Simulation summary

Crystal & Symmetry & Case & Method & Ideal strength in tension [GPa] & Critical strain at the ideal tensile strength [%] \\
\hline
hexagonal zinc zirconium nitride (ZnZr$_{4}$N$_{3}$) & No. 194 & along: 0 0 1 & r2SCAN meta-GGA & 21.3 & 16 \\